crystal  symmetry  theory  result
Cs3RhF6  Fm-3m  optB88-vdW  volume per atom 21 Å^3/atom
BaAg2Bi4  Cmmm  rev-vdW-DF2  ΔEf -0.2 eV atom⁻¹